Relaxed structures from a DFT study of Ni on Al's site at the threading screw (c-type) dislocation in AlN (P63mc)

They can include metastable forms and reference structures, such as a clean host or a free molecule. Learned potentials proposed many of the starting structures, and made any amorphous part.

The defect in the dipole's cell (Al335N336Ni, net moment 1 μB), relaxed in r2SCAN:
672
Lattice="17.0646 -18.8737 2.4891 20.2065 18.8737 -2.4891 0 0 9.9566" pbc="T T T"
N 26.64 11.682 -1.413
N 17.371 11.677 -1.335
N 15.83 14.336 -1.327
N 20.453 11.694 -1.206
N 23.548 11.692 -1.233
N 18.898 14.409 -1.101
Al 14.23 9.886 -1.03
N 21.997 14.404 -1.048
Al 26.668 9.88 -0.868
Al 15.803 7.221 -0.828
Al 17.349 9.886 -0.77
Al 15.789 12.546 -0.835
N 20.437 17.11 -0.791
Al 25.119 7.185 -0.742
Al 20.451 9.889 -0.654
Al 23.559 9.886 -0.688
Al 25.113 12.578 -0.672
Al 17.352 4.503 -0.558
Al 18.901 7.191 -0.648
Al 22.01 7.188 -0.619
Al 18.891 12.588 -0.625
Al 22.002 12.584 -0.573
Al 20.459 4.495 -0.466
Al 23.577 4.488 -0.517
Al 17.323 15.274 -0.516
Al 20.441 15.278 -0.388
Al 18.911 1.807 -0.232
Al 22.025 1.803 -0.222
N 34.385 1.817 -0.235
N 4.911 4.508 -0.108
N 31.245 1.863 0.026
Al 1.797 0.885 0.093
Al 4.892 0.884 0.092
Al 35.961 0.881 0.147
N 7.978 4.614 0.094
Al 14.124 -0.923 0.199
N 9.332 2.072 0.171
N 32.836 4.522 0.227
Al 26.608 -0.929 0.262
Al 7.936 0.928 0.25
Al 32.795 0.908 0.274
N 9.598 7.205 0.397
Al 15.773 -3.578 0.495
Al 25.089 -3.596 0.514
Al 6.451 3.596 0.48
N 11.155 9.888 0.534
N 11.066 -4.499 0.603
N 29.797 -4.522 0.644
N 11.159 4.501 0.585
Al 29.708 -1.402 0.747
Al 11.063 1.499 0.671
N 29.723 4.497 0.707
Al 12.668 -3.526 0.825
Al 7.978 6.349 0.804
N 12.71 7.202 0.755
Al 26.609 -6.335 0.878
Al 28.103 -3.755 0.909
Al 31.326 3.527 0.924
Al 9.447 3.77 0.88
N 28.19 7.189 0.889
N 14.258 9.897 0.872
N 12.874 1.959 1.038
N 26.632 9.876 1.031
N 7.973 -4.486 1.059
N 31.478 -1.949 1.07
N 26.632 4.477 1.138
N 14.284 4.552 1.094
N 15.819 7.21 1.073
N 17.359 9.904 1.13
N 15.798 12.61 1.061
Al 11.13 -6.282 1.183
N 9.556 -1.738 1.224
Al 11.118 6.302 1.162
N 25.088 7.182 1.156
N 20.449 9.897 1.247
N 23.541 9.894 1.213
N 25.086 12.595 1.23
Al 9.571 -8.988 1.326
Al 29.74 -6.304 1.256
N 4.894 -4.476 1.349
N 28.215 1.72 1.278
N 17.35 4.473 1.342
Al 29.783 6.281 1.294
N 18.903 7.184 1.252
N 21.997 7.183 1.283
Al 12.672 8.996 1.31
N 18.898 12.613 1.274
N 21.992 12.603 1.327
N 20.448 4.472 1.436
N 23.549 4.473 1.386
N 17.331 15.32 1.376
Al 9.561 -3.619 1.515
N 6.421 -1.775 1.53
Al 28.221 8.98 1.473
Al 14.218 11.689 1.463
N 20.436 15.306 1.51
Al 8.013 -6.3 1.555
Al 31.309 -3.666 1.604
N 34.382 -1.742 1.642
N 15.774 1.747 1.578
N 25.08 1.771 1.581
Al 28.219 3.599 1.584
Al 12.706 3.68 1.556
Al 14.238 6.343 1.571
Al 26.666 6.291 1.646
Al 15.786 9.007 1.616
N 3.34 -1.769 1.672
N 18.887 1.767 1.669
N 21.994 1.768 1.68
Al 25.105 8.98 1.722
Al 17.33 11.696 1.743
Al 26.648 11.651 1.669
Al 15.74 14.403 1.725
Al 17.336 6.296 1.811
Al 18.891 8.991 1.798
Al 21.999 8.989 1.836
Al 23.549 11.683 1.844
Al 6.462 -3.609 1.918
Al 15.776 3.606 1.912
Al 20.446 6.292 1.913
Al 23.556 6.291 1.864
Al 20.438 11.69 1.87
N 17.31 -0.931 1.991
N 20.434 -0.925 1.98
N 23.541 -0.932 2.013
N 1.789 0.926 1.994
N 4.894 0.93 1.998
N 35.941 0.932 2.042
Al 25.113 3.606 1.97
Al 18.865 14.391 1.975
Al 21.989 14.381 2.029
Al 3.349 -3.6 2.078
N 14.1 -0.976 2.119
N 26.595 -0.943 2.138
N 7.941 0.941 2.115
Al 18.889 3.6 2.074
Al 22.001 3.599 2.091
Al 7.875 -0.885 2.226
Al 10.665 -0.717 2.204
Al 14.142 0.946 2.185
N 32.741 0.965 2.206
N 18.864 -14.374 2.335
N 18.877 -3.61 2.259
N 21.992 -3.612 2.274
Al 32.741 -0.956 2.263
Al 4.884 -0.911 2.338
Al 29.318 0.724 2.282
Al 17.322 0.91 2.335
Al 26.549 0.892 2.267
Al 20.416 17.072 2.279
N 15.744 -14.369 2.433
N 20.432 -6.294 2.437
N 15.756 -3.617 2.39
N 25.104 -3.622 2.419
Al 1.786 -0.909 2.38
Al 35.936 -0.909 2.384
Al 20.438 0.909 2.368
Al 23.536 0.908 2.358
N 10.971 1 2.432
N 6.469 3.622 2.386
N 17.314 -11.685 2.518
N 20.425 -11.678 2.485
N 18.874 -8.987 2.52
N 17.321 -6.297 2.493
N 23.547 -6.302 2.53
N 29.615 -0.995 2.528
N 23.522 -11.646 2.602
N 15.767 -8.998 2.636
N 21.981 -8.977 2.55
N 14.201 -11.67 2.701
N 25.1 -8.995 2.728
N 14.209 -6.336 2.694
N 12.638 -3.68 2.731
Al 15.747 -1.767 2.728
Al 18.877 -1.781 2.664
Al 21.987 -1.782 2.68
Al 3.345 1.782 2.677
N 9.551 3.697 2.739
N 8.024 6.327 2.704
N 26.648 -6.327 2.777
N 28.181 -3.706 2.765
Al 25.073 -1.787 2.797
Al 6.429 1.786 2.775
Al 34.381 1.765 2.795
N 31.288 3.665 2.836
Al 17.315 -15.293 2.881
Al 20.418 -15.294 2.857
N 12.642 -8.988 2.892
Al 20.434 -4.477 2.911
Al 18.875 -12.595 3.035
N 11.077 -11.674 3.007
Al 17.332 -4.477 2.967
Al 23.536 -4.483 2.994
Al 9.49 1.852 3.046
Al 4.904 4.487 2.968
Al 14.212 -15.291 3.055
Al 15.773 -12.592 3.142
Al 21.969 -12.586 3.079
Al 17.334 -9.896 3.147
Al 20.428 -9.885 3.107
Al 18.884 -7.182 3.071
Al 21.979 -7.176 3.095
N 11.082 -6.3 3.084
Al 28.111 -1.867 3.067
N 11.159 6.278 3.063
Al 23.515 -9.869 3.22
N 9.532 -8.988 3.224
Al 15.792 -7.201 3.196
N 29.776 -6.285 3.155
Al 14.244 -4.535 3.178
Al 7.975 4.524 3.225
N 29.737 6.299 3.194
N 12.71 8.973 3.211
Al 14.231 -9.886 3.331
Al 25.073 -7.197 3.271
Al 26.609 -4.521 3.27
Al 12.726 -1.956 3.315
Al 32.89 4.532 3.27
Al 12.673 -12.579 3.391
N 9.419 -3.724 3.384
Al 31.375 1.944 3.422
N 28.191 8.988 3.374
N 14.263 11.675 3.361
Al 26.633 -9.878 3.468
Al 12.679 -7.198 3.481
N 7.953 -6.33 3.456
N 31.274 -3.508 3.505
N 12.674 3.525 3.454
N 28.085 3.701 3.468
N 14.252 6.273 3.466
N 26.614 6.321 3.548
Al 9.566 7.194 3.467
N 15.809 8.978 3.514
Al 11.122 -9.892 3.631
Al 28.184 -7.19 3.572
N 25.081 8.991 3.623
Al 11.124 9.89 3.615
N 17.361 11.685 3.64
N 26.631 11.67 3.57
N 15.824 14.386 3.612
Al 11.099 -4.51 3.669
Al 29.694 -4.499 3.74
Al 11.075 4.497 3.682
N 17.351 6.269 3.71
N 18.904 8.978 3.698
N 21.995 8.984 3.737
N 23.543 11.698 3.745
Al 9.565 -7.207 3.842
N 6.421 -3.577 3.828
N 10.96 -1.375 3.799
N 15.792 3.563 3.804
Al 29.75 4.51 3.766
N 20.447 6.273 3.813
N 23.537 6.276 3.767
Al 12.664 7.191 3.844
N 20.449 11.695 3.772
N 29.625 1.34 3.888
N 25.079 3.575 3.879
Al 14.226 9.886 3.95
N 18.896 14.408 3.878
N 21.999 14.407 3.931
N 3.329 -3.572 3.978
N 18.892 3.572 3.973
N 21.989 3.571 3.991
Al 28.218 7.201 3.96
N 7.895 -0.869 4.073
N 14.135 0.867 4.101
N 26.583 0.881 4.135
Al 14.203 4.489 4.148
Al 15.778 7.192 4.15
Al 26.66 9.876 4.114
Al 15.784 12.579 4.123
Al 7.961 -4.594 4.175
Al 9.281 -2.054 4.208
N 4.869 -0.878 4.238
N 32.694 -0.871 4.186
N 17.318 0.877 4.228
Al 26.621 4.578 4.244
Al 25.095 7.212 4.239
Al 17.337 9.886 4.205
N 20.451 17.111 4.18
Al 30.967 -1.745 4.311
N 1.774 -0.879 4.279
N 35.916 -0.874 4.276
N 20.436 0.88 4.267
N 23.532 0.875 4.258
Al 12.474 1.769 4.26
Al 27.98 2.043 4.305
Al 18.887 7.189 4.327
Al 20.444 9.89 4.324
Al 23.551 9.895 4.291
Al 25.112 12.582 4.306
Al 4.892 -4.503 4.427
Al 17.32 4.494 4.417
Al 21.996 7.193 4.36
Al 18.888 12.587 4.352
Al 21.999 12.587 4.405
Al 20.439 4.496 4.512
Al 23.546 4.5 4.465
Al 17.329 15.281 4.457
N 15.813 -1.823 4.624
N 18.904 -1.809 4.563
N 22.021 -1.809 4.581
N 3.369 1.809 4.578
Al 15.717 1.803 4.598
Al 20.445 15.279 4.586
Al 6.422 -1.809 4.666
N 25.161 -1.807 4.697
Al 34.306 -1.793 4.663
N 6.509 1.808 4.677
Al 18.872 1.806 4.739
Al 25.08 1.806 4.701
N 34.424 1.824 4.694
N 17.308 -15.261 4.782
N 20.422 -15.261 4.758
N 20.451 -4.496 4.812
Al 3.331 -1.807 4.755
Al 21.989 1.805 4.762
N 18.876 -12.577 4.936
N 17.338 -4.505 4.867
N 23.576 -4.498 4.896
N 28.332 -1.882 4.905
N 9.69 1.856 4.903
N 4.934 4.499 4.871
N 14.19 -15.258 4.951
N 15.759 -12.575 5.042
N 21.985 -12.569 4.981
N 17.33 -9.895 5.047
N 20.437 -9.882 5.008
N 18.888 -7.192 4.971
N 22.001 -7.184 4.996
N 23.545 -9.873 5.119
N 15.79 -7.225 5.095
N 14.269 -4.612 5.074
N 12.915 -2.071 5.148
Al 17.357 -0.882 5.063
Al 20.457 -0.885 5.058
Al 23.576 -0.884 5.098
Al 1.808 0.885 5.071
Al 4.926 0.881 5.08
Al 35.978 0.884 5.112
N 8.054 4.515 5.116
Al 17.302 -17.091 5.186
N 14.21 -9.876 5.23
N 25.116 -7.2 5.17
N 26.697 -4.516 5.164
Al 14.312 -0.927 5.225
Al 26.779 -0.932 5.21
Al 8.121 0.923 5.18
N 32.892 4.603 5.167
N 12.65 -12.541 5.283
Al 18.898 -3.577 5.338
Al 32.938 0.921 5.321
N 31.519 2.047 5.279
Al 18.87 -14.394 5.413
N 26.669 -9.889 5.367
N 12.649 -7.203 5.384
Al 22.004 -3.578 5.352
N 9.611 7.195 5.366
Al 15.767 -14.395 5.511
N 11.091 -9.886 5.532
N 28.236 -7.204 5.47
Al 20.441 -6.275 5.516
Al 15.798 -3.594 5.456
Al 25.115 -3.578 5.506
Al 6.474 3.58 5.474
N 11.158 9.885 5.514
Al 17.332 -11.696 5.596
Al 20.426 -11.686 5.563
Al 18.885 -8.984 5.598
Al 21.98 -8.973 5.631
Al 17.345 -6.285 5.567
Al 23.544 -6.276 5.612
N 11.088 -4.499 5.569
N 29.809 -4.511 5.636
Al 11.183 -1.498 5.649
N 11.179 4.499 5.576
Al 23.514 -11.668 5.69
Al 15.797 -9.001 5.716
N 9.536 -7.198 5.743
N 29.724 4.513 5.664
N 12.707 7.19 5.741
Al 14.234 -11.674 5.774
Al 25.084 -8.984 5.808
Al 14.27 -6.346 5.787
Al 29.855 1.307 5.751
Al 9.578 3.528 5.801
Al 8.018 6.295 5.775
N 14.261 9.885 5.849
Al 26.646 -6.288 5.853
Al 12.801 -3.768 5.86
Al 28.219 -3.524 5.851
N 28.186 7.206 5.861
Al 12.679 -8.992 5.97
N 9.372 -1.957 6.02
Al 31.417 3.757 5.956
N 14.272 4.485 6.03
N 15.813 7.189 6.046
N 26.642 9.899 6.013
N 15.832 12.567 6.026
Al 11.124 -11.678 6.092
Al 11.129 -6.299 6.148
N 7.961 -4.55 6.079
N 26.634 4.519 6.149
N 25.087 7.199 6.14
N 17.365 9.883 6.104
Al 29.737 -6.285 6.243
N 12.688 1.738 6.197
N 28.097 1.889 6.154
Al 11.115 6.284 6.153
N 18.906 7.179 6.229
N 20.454 9.893 6.225
N 23.545 9.9 6.192
N 25.1 12.607 6.206
Al 9.573 -8.991 6.301
N 4.893 -4.469 6.327
N 31.357 -1.752 6.285
N 17.351 4.475 6.32
Al 29.777 6.304 6.263
N 22 7.182 6.261
Al 12.675 8.987 6.289
N 18.91 12.601 6.254
N 22.002 12.603 6.306
N 20.454 4.471 6.414
N 23.555 4.468 6.366
Al 14.233 11.675 6.431
N 17.369 15.308 6.367
Al 9.54 -3.677 6.539
Al 31.302 -3.619 6.539
N 15.824 1.775 6.502
Al 12.684 3.619 6.487
Al 14.232 6.3 6.525
Al 28.226 8.995 6.453
N 20.461 15.304 6.486
Al 8.007 -6.34 6.557
N 34.425 -1.752 6.566
N 6.47 -1.746 6.562
N 25.133 1.744 6.599
N 18.906 1.77 6.641
Al 28.22 3.66 6.633
Al 26.666 6.322 6.644
Al 15.786 8.99 6.589
Al 26.672 11.685 6.647
N 3.356 -1.765 6.656
N 22.015 1.765 6.663
Al 25.111 8.996 6.704
Al 17.349 11.667 6.72
Al 15.818 14.315 6.725
Al 17.339 6.295 6.789
Al 23.56 6.291 6.844
Al 18.897 8.983 6.776
Al 22.004 8.988 6.814
Al 20.451 11.685 6.849
Al 23.561 11.689 6.822
Al 6.468 -3.604 6.897
Al 15.783 3.61 6.89
Al 20.45 6.29 6.891
N 17.355 -0.93 6.969
N 20.461 -0.925 6.959
N 23.585 -0.933 6.995
N 1.813 0.927 6.972
N 4.937 0.932 6.976
N 35.977 0.938 7.016
Al 18.896 3.601 7.049
Al 25.125 3.597 6.952
Al 18.899 14.378 6.954
Al 22.01 14.38 7.007
N 17.315 -17.062 7.085
Al 3.353 -3.597 7.059
N 26.777 -0.977 7.119
N 14.307 -0.94 7.09
N 8.146 0.977 7.101
Al 22.009 3.597 7.073
N 18.893 -3.611 7.239
Al 8.104 -0.945 7.168
Ni 30.334 -0.581 7.184
Al 11.577 0.721 7.178
Al 14.369 0.886 7.199
Al 26.733 0.911 7.239
N 32.928 0.968 7.187
N 18.876 -14.376 7.314
N 22.009 -3.613 7.252
Al 4.922 -0.908 7.32
Al 32.946 -0.873 7.271
Al 17.362 0.911 7.309
Al 20.459 0.909 7.346
Al 23.575 0.905 7.344
Al 20.467 17.068 7.264
N 15.759 -14.366 7.411
N 20.442 -6.297 7.416
N 15.779 -3.62 7.363
N 25.129 -3.618 7.401
N 11.278 -0.996 7.408
Al 1.804 -0.908 7.357
Al 35.971 -0.905 7.356
N 6.49 3.618 7.37
N 17.323 -11.683 7.496
N 20.436 -11.682 7.464
N 18.882 -8.989 7.499
N 21.992 -8.985 7.53
N 17.331 -6.3 7.469
N 23.558 -6.299 7.511
N 23.547 -11.675 7.586
N 15.775 -8.99 7.616
Al 18.905 -1.781 7.646
N 14.219 -11.645 7.673
N 25.109 -8.996 7.705
N 14.225 -6.323 7.687
N 26.671 -6.319 7.744
N 12.696 -3.695 7.719
Al 15.819 -1.784 7.749
Al 22.015 -1.783 7.656
Al 25.147 -1.773 7.739
Al 3.371 1.782 7.652
Al 6.5 1.768 7.71
N 9.608 3.68 7.707
N 8.036 6.336 7.667
Al 20.432 -15.295 7.835
N 28.257 -3.629 7.756
N 29.754 1.042 7.758
Al 34.456 1.795 7.822
N 31.33 3.706 7.815
Al 17.325 -15.293 7.86
N 12.646 -8.979 7.87
Al 17.346 -4.483 7.942
Al 20.447 -4.478 7.889
Al 4.915 4.479 7.949
Al 14.225 -15.277 8.021
Al 18.882 -12.596 8.014
N 11.087 -11.661 7.994
Al 18.891 -7.184 8.049
N 11.088 -6.275 8.05
Al 23.554 -4.478 7.974
Al 12.757 -1.849 8.023
Al 15.782 -12.586 8.117
Al 21.981 -12.594 8.061
Al 17.34 -9.893 8.127
Al 20.434 -9.889 8.086
Al 21.988 -7.179 8.073
N 29.782 -6.294 8.143
Al 31.408 1.876 8.133
N 11.163 6.298 8.054
Al 23.53 -9.884 8.195
N 9.537 -8.969 8.203
Al 15.803 -7.197 8.183
Al 25.088 -7.192 8.24
Al 14.273 -4.52 8.205
Al 26.654 -4.504 8.204
Al 28.233 -1.849 8.236
Al 8.002 4.536 8.154
N 29.739 6.283 8.165
N 12.713 8.983 8.188
Al 14.24 -9.87 8.311
Al 9.518 1.957 8.294
Al 32.915 4.528 8.293
N 14.269 11.669 8.332
Al 12.705 -12.532 8.376
Al 26.637 -9.888 8.444
N 31.415 -3.667 8.418
N 9.572 -3.523 8.438
N 12.826 3.724 8.356
N 14.293 6.328 8.426
N 28.194 8.979 8.353
Al 12.683 -7.187 8.455
N 7.994 -6.271 8.453
N 28.225 3.523 8.525
N 26.65 6.267 8.54
Al 9.567 7.197 8.451
N 15.822 8.994 8.49
Al 11.125 -9.877 8.612
Al 28.19 -7.192 8.554
Al 11.146 4.51 8.642
N 25.094 8.977 8.602
Al 11.122 9.884 8.592
Al 11.172 -4.494 8.666
Al 29.764 -4.502 8.704
N 17.365 6.278 8.691
N 23.552 6.267 8.743
N 18.912 8.977 8.677
N 22.002 8.981 8.715
Al 9.582 -7.187 8.833
N 6.454 -3.562 8.789
N 29.88 -1.142 8.829
N 11.284 1.376 8.775
N 15.824 3.577 8.8
N 25.111 3.556 8.843
Al 29.812 4.501 8.772
N 20.458 6.272 8.791
Al 12.681 7.205 8.81
N 18.914 3.572 8.949
Al 28.23 7.188 8.948
N 3.352 -3.571 8.958
N 14.348 0.87 9.046
N 22.011 3.57 8.971
Al 8.043 -4.486 9.133
N 8.111 -0.865 9.084
N 32.984 -0.847 9.124
N 26.75 0.846 9.143
Al 14.283 4.594 9.146
Al 31.552 -1.976 9.206
Al 9.771 -1.768 9.245
N 4.929 -0.876 9.213
N 17.374 0.878 9.209
N 20.466 0.879 9.245
N 23.582 0.873 9.238
Al 12.962 2.055 9.182
Al 26.698 4.477 9.209
N 1.812 -0.878 9.256
N 35.993 -0.874 9.257
Al 28.454 1.713 9.263
Al 4.924 -4.492 9.402
N 18.877 -1.807 9.547
Al 6.529 -1.802 9.582
N 21.996 -1.811 9.555
N 25.097 -1.828 9.637
N 3.347 1.812 9.551
N 6.435 1.825 9.607
Al 15.822 1.809 9.638
Al 25.18 1.793 9.633
N 20.434 -15.261 9.734
Al 3.375 -1.805 9.726
N 15.736 -1.807 9.651
Al 34.441 -1.804 9.698
N 17.32 -15.258 9.761
N 17.313 -4.496 9.845
N 20.436 -4.496 9.79
N 14.21 -15.244 9.925
N 18.877 -12.574 9.914
N 23.551 -4.507 9.874
N 12.553 -1.855 9.881
N 15.764 -12.565 10.017
N 21.989 -12.575 9.96
N 17.323 -9.884 10.027
N 20.433 -9.882 9.987
N 18.877 -7.188 9.95
N 21.99 -7.188 9.973
Al 20.439 -0.885 10.036
N 23.539 -9.88 10.093
N 15.766 -7.194 10.08
N 25.094 -7.224 10.14
N 26.626 -4.601 10.1
N 14.191 -4.513 10.096
N 28.045 -2.057 10.128
Al 17.32 -0.88 10.052
Al 23.545 -0.888 10.065
Al 17.328 -17.089 10.166
N 14.207 -9.87 10.211
N 12.663 -12.544 10.275
N 26.666 -9.89 10.345
Al 18.881 -3.576 10.316
Al 21.988 -3.579 10.33
Al 18.879 -14.392 10.391
N 12.635 -7.193 10.353
Al 15.78 -14.383 10.487
Al 20.428 -11.687 10.541
N 11.089 -9.884 10.51
N 28.224 -7.21 10.456
Al 17.333 -6.276 10.55
Al 20.432 -6.274 10.494
Al 17.333 -11.688 10.574
Al 18.882 -8.981 10.576
Al 21.976 -8.976 10.606
Al 23.532 -6.284 10.585
Al 23.518 -11.672 10.659
Al 15.787 -8.983 10.695
N 9.539 -7.191 10.73
Al 14.241 -11.667 10.76
Al 25.074 -8.997 10.784
Al 14.229 -6.292 10.759
Al 12.676 -8.982 10.948
Al 11.126 -11.679 11.066
N 17.3 -17.061 12.067
